Calculations on VAs2O4 (P42/mbc) with r2SCAN yield a largest atomic magnetic moment of 2.04 μ_B, a volume magnetization μ0M of 0.00 T and an E(lowest non-FM order) − E(FM) of -244 meV per magnetic atom.

Calculations on ordered Sc0.5Ga0.5N (P3m1) with r2SCAN (remark: the magnetic order is undecided) yield a largest atomic magnetic moment of 0.26 μ_B, a volume magnetization μ0M of 0.01 T, an abs(P(EF)) of 48 % and an E(lowest non-FM order) − E(FM) of 2 meV per magnetic atom.

Calculations on Pt2Mn3Ca (P6/mmm) with r2SCAN yield a largest atomic magnetic moment of 3.97 μ_B, a volume magnetization μ0M of 0.00 T, an abs(P(EF)) of 0.00 % and an E(lowest non-FM order) − E(FM) of -137 meV per magnetic atom.

With r2SCAN, we obtain for Cu2K3Cl9 (C2/c) a largest atomic magnetic moment of 0.79 μ_B, a volume magnetization μ0M of 0.00 T and an E(lowest non-FM order) − E(FM) of -33 meV per magnetic atom.

Calculations on CrAuGeTe5 (Pm) with r2SCAN+rVV10 yield a largest atomic magnetic moment of 3.19 μ_B, a volume magnetization μ0M of 0.00 T, an abs(P(EF)) of 17 % and an E(lowest non-FM order) − E(FM) of -31.7 meV per magnetic atom.

Calculations on tetragonal CuSrO2 with HSE06 yield a largest atomic magnetic moment of 0.64 μ_B and a volume magnetization μ0M of 0.00 T.

Calculations on ZrCrSe3F (C2/m) with r2SCAN+rVV10 (remark: the magnetic order is undecided) yield a largest atomic magnetic moment of 2.95 μ_B, a volume magnetization μ0M of 0.29 T and an E(lowest non-FM order) − E(FM) of 1 meV per magnetic atom.

Calculations on Fe4SrSi2P2 (I4/mmm) with r2SCAN yield a largest atomic magnetic moment of 2.37 μ_B, a volume magnetization μ0M of 0.00 T, an abs(P(EF)) of 0.00 % and an E(lowest non-FM order) − E(FM) of -146 meV per magnetic atom.